ScPdSb (#44), Au atom occupying a Pd lattice site (Au$_{\mathrm{Pd}}$), biaxially strained by +0.75% in the ordered crystal's own (110) plane, 1 out of 8 by GGA-PBE (remark: doubtful) => net spin moment of the cell 0.000 μB, largest spin moment on one atom 0.000 μB
HfSSe (P3m1), neutral Se vacancy (site 2 of 3), 36-atom cell by PBE+D3(BJ) (remark: doubtful: the moment doesn't fit the electron count, so bands are partly filled on this k-mesh) => net spin moment of the cell 1.697 μB, largest spin moment on one atom 0.203 μB
Se$_2$S$_7$ (#1), As atom occupying a Se lattice site (As$_{\mathrm{Se}}$) (site 2 of 2), 12.5% As doping by LDA => net spin moment of the cell 1 μB, largest spin moment on one atom 0.211 μB
YScInN$_3$ (#44), C atom occupying a N lattice site (C$_{\mathrm{N}}$) (next to 1 In, 4 Sc and 1 Y), 16.7% C-doped, under -1% (100) epitaxial strain by LDA (remark: doubtful) => net spin moment of the cell 0.330 μB, largest spin moment on one atom 0.089 μB
alpha-AlF$_3$ (#167), neutral Al interstitial (Al$_{\mathrm{i}}$), supercell of 32 atoms by WC => net spin moment of the cell 1 μB, largest spin moment on one atom 0.347 μB
La4MgOS6 (P63mc), neutral Mg-on-La antisite (10-fold site), 24-atom cell by rev-vdW-DF2 (remark: doubtful) => net spin moment of the cell 0.004 μB, largest spin moment on one atom 0.000 μB
Fe4Pt5Ni7 (Cmm2), Ir substituting for Pt (site 4 of 4), 20% Ir by vdW-DF-cx (remark: doubtful) => net spin moment of the cell 18.57 μB
MnO (#166), Cl atom occupying an O lattice site (Cl$_{\mathrm{O}}$), on 1 of 14 sublattice sites by PBE+U (remark: doubtful) => net spin moment of the cell 0.001 μB, largest spin moment on one atom 4.536 μB
Sn$_2$SSe$_3$ (#10), P atom occupying a S lattice site (P$_{\mathrm{S}}$), on 1 of 4 sublattice sites by r2SCAN+D3(BJ) => net spin moment of the cell 1.001 μB, largest spin moment on one atom 0.291 μB
Mg$_2$Zn$_3$O$_5$ (#44), N atom occupying an O lattice site (N$_{\mathrm{O}}$) (site 3 of 3), 20% N doping by GGA-PBEsol (remark: doubtful: the moment doesn't fit the electron count, so bands are partly filled on this k-mesh) => net spin moment of the cell 0.750 μB, largest spin moment on one atom 0.374 μB
ScInN$_2$ (#31), C atom occupying a N lattice site (C$_{\mathrm{N}}$) (next to 1 In and 3 Sc), on 1 of 16 sublattice sites by r²SCAN => net spin moment of the cell 1 μB, largest spin moment on one atom 0.511 μB
SnSSe (#156), P atom occupying a Se lattice site (P$_{\mathrm{Se}}$) (site 2 of 3), on 1 of 12 sublattice sites by PBE+D3(BJ) (remark: doubtful: the moment doesn't fit the electron count, so bands are partly filled on this k-mesh) => net spin moment of the cell 0.778 μB, largest spin moment on one atom 0.109 μB
YAl$_3$O$_6$ (#146), Ge atom occupying an Al lattice site (Ge$_{\mathrm{Al}}$) (site 1 of 3), 16.7% Ge doping by GGA-PBEsol => net spin moment of the cell 0.905 μB, largest spin moment on one atom 0.230 μB
LiGaSe$_2$ (#160), neutral Ga vacancy (V$_{\mathrm{Ga}}$), supercell of 28 atoms by GGA-PBE => net spin moment of the cell 2.999 μB
Si2N2O (Cmc21), Bi substituting for Si, 1 in 12 by PBE+D3(BJ) => net spin moment of the cell 1 μB, largest spin moment on one atom 0.276 μB
β-Ge$_3$N$_4$ (#176), Bi atom occupying a Ge lattice site (Bi$_{\mathrm{Ge}}$), on 1 of 12 sublattice sites by PBEsol+D3(BJ) (remark: doubtful) => net spin moment of the cell 0.498 μB, largest spin moment on one atom 0.112 μB
SrSnS$_3$ (#62), In atom occupying a Sn lattice site (In$_{\mathrm{Sn}}$), on 1 of 8 sublattice sites by GGA-PBEsol (remark: doubtful) => net spin moment of the cell 0.152 μB, largest spin moment on one atom 0.034 μB
2H delafossite AgCoO$_2$, neutral Co vacancy (V$_{\mathrm{Co}}$), supercell of 32 atoms by vdW-DF-cx => net spin moment of the cell 2.986 μB, largest spin moment on one atom 0.538 μB
2H-WSSe, Re atom occupying a W lattice site (Re$_{\mathrm{W}}$), on 1 of 8 sublattice sites by GGA-PBE (remark: doubtful) => net spin moment of the cell 0.260 μB, largest spin moment on one atom 0.110 μB
epsilon-InSe (#187), Ge atom occupying an In lattice site (Ge$_{\mathrm{In}}$) (site 2 of 2), biaxial ε$_∥$ = +1.5% on (0001), doping level 1/16 by PBEsol+D3(BJ) (remark: doubtful: the moment doesn't fit the electron count, so bands are partly filled on this k-mesh) => net spin moment of the cell 0.744 μB, largest spin moment on one atom 0.095 μB
InGaTe2, Pb substituting for Ga in a sheet, 1 in 9 by HSE06@PBE (remark: doubtful) => net spin moment of the cell 0.999 μB
ScGa$_3$Al$_2$N$_6$ (#156), Sn atom occupying an Al lattice site (Sn$_{\mathrm{Al}}$) (site 2 of 2), 25% Sn doping by LDA (remark: doubtful: the moment doesn't fit the electron count, so bands are partly filled on this k-mesh) => net spin moment of the cell 0.687 μB, largest spin moment on one atom 0.256 μB
TiPBr (#156), Si atom occupying a P lattice site (Si$_{\mathrm{P}}$), on 1 of 9 sublattice sites by r2SCAN+D3(BJ) => net spin moment of the cell 1 μB, largest spin moment on one atom 0.169 μB
SnGe2SiO8 (C2), Al substituting for Ge, 1 in 4 by GGA-PBEsol => net spin moment of the cell 1 μB, largest spin moment on one atom 0.231 μB